{"formula": "In2ZrI6", "sg": "R-3", "case": "sheet, 4 layers", "xc": "HSE06", "calculated lowest direct bandgap [eV]": 1.988}
{"formula": "Ti-Pd-Zn compound TiPd2Zn", "sg": "#139", "case": "cadmium incorporated on the zinc sublattice, doped with 20% cadmium", "xc": "BLYP", "remark": "doubtful: the average over energy may be far from the value at the Fermi level itself, and can even change the other way", "average DOS within approximately ±0.4 eV of the Fermi level [states/eV per atom]": 0.816}
{"formula": "ordered PbSnSe0.25S1.25Te0.5", "sg": "#42", "xc": "r²SCAN", "mean bond length at the Se site for 6-fold coordination [angstrom]": 3.029}
{"formula": "Sr-Mg-Sn compound SrMg6Sn2", "sg": "#123", "case": "antimony incorporated on the tin sublattice, 1 in every 8 substituted", "xc": "PBEsol", "substitution energy E_sub [eV]": -0.25}
{"formula": "rubidium niobium chloride RbNbCl6", "sg": "#148", "case": "(11-20) surface, thickness t = 9.4 Å", "xc": "HSE06", "calculated lowest direct bandgap [eV]": 3.603}
{"formula": "lithium vanadium fluoride LiVF4", "sg": "#65", "case": "(100) surface, thickness t = 9.6 Å", "xc": "PBEsol+DMFT", "calculated band-gap energy [eV]": 1.97}
{"formula": "Y-Zn-In compound Y2ZnIn", "sg": "#225", "case": "(110) surface, thickness t = 5.1 Å", "xc": "r²SCAN", "average nearest-neighbor distance [angstrom]": 3.049, "slab thickness d between the centres of the outermost atoms [angstrom]": 2.798, "minimum interatomic distance [angstrom]": 3.000}
{"formula": "Sb4Sc5Se", "sg": "#71", "case": "neutral selenium-on-antimony antisite (site 2 of 2), pure-element reservoirs, 30-atom supercell", "xc": "PBEsol", "ΔE_f [eV]": -1.35}
{"formula": "Ca2AgAuAs2", "case": "(11-20) film, about 9 Å thick", "xc": "BEEF-vdW", "E_vac − E_CBM [eV]": 3.90}
{"formula": "La-Ti-Rh compound LaTi2Rh2", "sg": "#139", "xc": "HSE06", "calculated band-gap energy [eV]": 0.00}
{"formula": "silver copper fluoride AgCuF3", "sg": "#62", "case": "(001) surface, thickness t = 5.5 Å", "xc": "HSE06", "remark": "doubtful", "highest spin magnetic moment among all atomic sites [Bohr magnetons]": 0.823}
{"formula": "Pd8SbP2", "sg": "C2/m", "xc": "HSE06", "average DOS within approximately ±0.4 eV of the Fermi level [states/eV per atom]": 0.291}
{"formula": "CNO2Sc4", "sg": "#139", "xc": "r²SCAN", "average DOS within approximately ±0.4 eV of the Fermi level [states/eV per atom]": 0.197}
{"formula": "Ta-W-Mo compound Ta3W3Mo", "sg": "#8", "case": "rhenium incorporated on the tungsten sublattice (site 1 of 3), 1 in every 12 substituted", "xc": "r²SCAN", "substitution energy E_sub [eV]": -0.45}
{"formula": "W3Mo2", "sg": "R-3m", "case": "(0001) surface, 4.5 Å film", "xc": "PET-MAD-S 1.6 (machine-learned potential)", "E_surf [J/m²]": 3.78}
{"formula": "rhodium gallium sulfide Rh5GaS8", "sg": "#119", "xc": "PBEsol", "average DOS within approximately ±0.4 eV of the Fermi level [states/eV per atom]": 0.605}
{"formula": "cadmium mercury zinc telluride Cd2Hg3Zn2Te7", "sg": "#8", "case": "bismuth incorporated on the tellurium sublattice (site 3 of 7), 1 in every 21 substituted", "xc": "r²SCAN", "substitution energy E_sub [eV]": 1.65}
{"formula": "InAl7P6As2", "sg": "Cm", "xc": "r2SCANh", "calculated widest gap in the density of states around E_F [eV]": 2.224, "calculated energy separation between the highest filled and lowest empty states [eV]": 2.224}
{"formula": "KGaSe2", "sg": "C2/c", "case": "(001) surface, 5.4 Å film", "xc": "SCAN+rVV10", "E_vac − E_VBM [eV]": 5.44}
{"formula": "C14 Laves phase BaMg2", "case": "calcium incorporated on the barium sublattice, 1 in every 12 substituted", "xc": "r²SCAN", "substitution energy E_sub [eV]": 0.07}
{"formula": "Mn-Fe-Pt-Ni compound Mn2FePtNi4", "sg": "#65", "xc": "PBEsol", "remark": "doubtful: it relaxed to a cell whose proportions differ from the given one's by over 8%", "average DOS within approximately ±0.4 eV of the Fermi level [states/eV per atom]": 1.147, "spin polarisation of the electronic states near the Fermi level [%]": 13.63, "shear modulus (VRH average) [GPa]": 87.84, "Young's modulus (Voigt–Reuss–Hill average) [GPa]": 226.2, "Γ-point frequency of the computational cell's topmost phonon branch [cm⁻¹]": 299.1, "highest spin magnetic moment among all atomic sites [Bohr magnetons]": 2.845}
{"formula": "tetragonal InTe", "sg": "I4/mcm", "case": "V substituting for In (4-fold site), 1 in 16", "xc": "r²SCAN", "cell spin magnetic moment [Bohr magnetons]": 2, "highest spin magnetic moment among all atomic sites [Bohr magnetons]": 2.128}
{"formula": "tantalum titanium carbide TaTi4C5", "sg": "#87", "case": "(001) surface, thickness t = 6.5 Å", "xc": "r²SCAN", "average nearest-neighbor distance [angstrom]": 2.127, "slab thickness d between the centres of the outermost atoms [angstrom]": 4.419, "minimum interatomic distance [angstrom]": 2.066}
{"formula": "Ag4CdHgSn2S4Se4", "sg": "P1", "xc": "HSE06", "mixing enthalpy with respect to C2 Ag2CdSnS2Se2 and C2 Ag2HgSnS2Se2 [meV atom⁻¹]": 0.007}
{"formula": "Ca-Y-Au-Sn compound CaYAuSn", "sg": "#216", "case": "(110) surface, thickness t = 7.8 Å", "xc": "HSE06", "remark": "doubtful", "vacuum work function [eV]": 3.37}
{"formula": "ScHf3Ir12", "sg": "P4/mmm", "case": "neutral H interstitial, 32-atom cell", "xc": "r²SCAN", "largest host-atom relaxation distance [angstrom]": 0.084}
{"formula": "CsPbInBr6", "sg": "P312", "xc": "SevenNet-l3i5 (machine-learned potential)", "E_f [eV atom⁻¹]": -1.21}
{"formula": "lithium zinc nitride Li4ZnN2", "sg": "#166", "case": "(11-20) surface, thickness t = 3.6 Å", "xc": "LDA", "calculated lowest direct bandgap [eV]": 1.454}
{"formula": "Sc-Ta-Ru-Fe compound ScTaRuFe", "sg": "#216", "case": "(110) surface, thickness t = 6.6 Å", "xc": "r²SCAN", "magnetic moment [Bohr magnetons per atom]": 0.37}
{"formula": "O3SiV(001) surface", "sg": "#15", "case": "thickness t = 9.9 Å", "xc": "r²SCAN", "remark": "not the ground state", "highest spin magnetic moment among all atomic sites [Bohr magnetons]": 2.357}
{"formula": "In2Ga4N5As", "sg": "P3", "xc": "LDA", "calculated widest gap in the density of states around E_F [eV]": 0.664, "calculated energy separation between the highest filled and lowest empty states [eV]": 0.664}
{"formula": "scandium palladium germanide ScPd7Ge2", "case": "(100)-cut slab, ~8 Å thick, indexed on the ordered crystal's axes", "xc": "PBEsol", "vacuum work function [eV]": 4.63}